Computed values

BaPbRuGe2 in I4mm | PBEsol | cell volume per atom 23.2 Å3/atom